Formula; Case; Functional; Bader partial charge on the reacting Ru atom in the transition-state structure [e]; Bader partial charge on the reacting C atom in the transition-state structure [e]; Bader partial charge on the reacting H atom in the transition-state structure [e]
Ru (0001), bare; "reaction HfCpCl3 → C5H4Cl3Hf* + H* (by C-H scission; HfCpCl3 = trichloro(cyclopentadienyl)hafnium) at a full inhibitor layer of aniline (bound by aniline → C6H6N* + ½ H2; 1.9 per nm²), 1.57 nm² supercell"; r²SCAN+rVV10; 0.09; -0.29; 0.01